{"formula": "NbIr4Al5", "sg": "P4/mmm, no. 123", "xc": "r²SCAN+SOC", "electronic density of states near the Fermi level (within about 0.4 eV) [states/eV per atom]": 0.261}
{"formula": "ZnGa2SeTe3", "sg": "P1, no. 1", "xc": "PBEsol", "calculated energy band gap [eV]": 0.9}
{"formula": "BaCaLa", "sg": "P4/nmm", "case": "(100) surface, 7.8 Å film", "xc": "PET-OMat-S (machine-learned potential)", "surface energy per unit area [J/m²]": 0.4}
{"formula": "FrLuSe2", "case": "(11-20) surface slab, about 8 Å thick (on the ordered crystal's own axes), with Rb for the outermost Fr", "xc": "HSEsol", "IP [eV]": 4.9}
{"formula": "MgLaAgIn", "sg": "F-43m, no. 216", "xc": "OFR2", "calculated energy band gap [eV]": 0.0}
{"formula": "Cd5OS4(100) slab", "sg": "I-4m2, no. 119", "case": "4.1 Å film", "xc": "r2SCAN", "remark": "doubtful: the cells may differ in a second way, such as a distortion that only some of them made, so their differences needn't come from the stated change", "electron affinity [eV]": 4.0}
{"formula": "RhNiAl2", "sg": "Fm-3m, no. 225", "xc": "PBEsol", "incompressibility [GPa]": 190}
{"formula": "Mg2PtAl(11-20) slab", "sg": "P6_3/mmc, no. 194", "case": "10.9 Å film", "xc": "r2SCAN", "surface energy per unit area [J/m²]": 1.4}
{"formula": "Ga3AlP4", "sg": "I2_12_12_1, no. 24", "case": "neutral phosphorus monovacancy (V_P) (next to 4 Ga), 32-atom cell", "xc": "r²SCAN+D3(BJ)", "remark": "doubtful", "net magnetic moment of the simulation cell (spin only) [μ_B]": 0.938}
{"formula": "Mg2SiO4", "sg": "P-3m1", "case": "Pt substituting for Mg (site 2 of 2), 1 in 12", "xc": "PBEsol", "net magnetic moment of the simulation cell (spin only) [μ_B]": 2, "maximum spin magnetic moment on a single atom [μ_B]": 1.213}
{"formula": "Y3Co(001) slab", "sg": "Pnma, no. 62", "case": "12.3 Å film", "xc": "r2SCAN", "average nearest-neighbor distance ⟨dNN⟩ [Å]": 2.618, "slab thickness between the outermost nuclei [Å]": 10.74, "shortest interatomic contact [Å]": 2.481}
{"formula": "LuYO4", "sg": "Cm", "case": "(010) surface, 3.6 Å film", "xc": "TM", "remark": "doubtful: the run may have ended in a false, metastable or unconverged electronic or spin state", "electron affinity [eV]": 2.5}
{"formula": "La2Fe2O3S2(100) slab", "sg": "I4/mmm, no. 139", "case": "7.9 Å film", "xc": "HSE06", "remark": "doubtful: it includes the strain energy of another functional's geometry", "surface energy per unit area [J/m²]": 1.5}
{"formula": "ScAgSn", "sg": "P63mc", "case": "Sb substituting for Sn, 1 in 12", "xc": "PBEsol", "electronic density of states near the Fermi level (within about 0.4 eV) [states/eV per atom]": 0.339}
{"formula": "Mg2Pd3Si", "sg": "R-3m, no. 166", "xc": "r2SCAN", "electronic density of states near the Fermi level (within about 0.4 eV) [states/eV per atom]": 0.241}
{"formula": "La6AgIn5", "case": "(010) surface slab, about 8 Å thick ({110} on the underlying cubic axes), with Sn for the outermost In", "xc": "r2SCAN", "workfunction [eV]": 3.4}
{"formula": "BaRhO6I", "sg": "P312", "case": "neutral Rh interstitial, 27-atom cell, from the pure elements", "xc": "r2SCAN", "formation enthalpy [eV]": 3.0}
{"formula": "SrAg2InGa", "sg": "Imm2, no. 44", "xc": "PET-OMat-S (machine-learned potential)", "cell volume per atom [Å3/atom]": 24}
{"formula": "In2Ga5P2As5", "sg": "P1, no. 1", "case": "germanium replacing indium (Ge_In) (next to 4 As), 1 in 4", "xc": "HSE06", "calculated largest energy gap near the Fermi level [eV]": 0.946, "calculated HOMO-LUMO gap [eV]": 0.000}
{"formula": "lanthanum disilicate (La2Si2O7)", "sg": "P1, no. 1", "case": "sulfur replacing oxygen (S_O) (site 1 of 14), 1 in 28", "xc": "r²SCAN+rVV10", "remark": "doubtful: it includes the strain energy of another functional's geometry", "substitution energy E_sub [eV]": 3.4}
{"formula": "CsK3Hf4Te8", "sg": "R3m, no. 160", "xc": "PBEsol", "cell volume per atom [Å3/atom]": 31}
{"formula": "TmTl", "case": "(110) surface slab, about 11 Å thick, with Zn for the outermost Tl", "xc": "PBEsol", "net magnetic moment μ [μB/atom]": 0.6}
{"formula": "orthorhombic bismuth metasilicate", "sg": "Cmc2_1, no. 36", "xc": "LAK", "calculated largest energy gap near the Fermi level [eV]": 3.483, "calculated HOMO-LUMO gap [eV]": 3.483}
{"formula": "stannite Cu2CdSiTe4", "sg": "I-42m, no. 121", "case": "mercury replacing copper (Hg_Cu), 1 in 8", "xc": "PBEsol", "calculated largest energy gap near the Fermi level [eV]": 0.223, "calculated HOMO-LUMO gap [eV]": 0.000}